DFT results

CH2C(O)CHC(CH)O/Rh(211) / rev-vdW-DF2 / minimum bond length from adsorbed-species carbon to surface rhodium 2.03 Å / minimum bond length from adsorbed-species oxygen to surface rhodium 2.05 Å / longest C–C bond in the adsorbed species 1.47 Å / longest carbon-oxygen bond length in the adsorbate 1.32 Å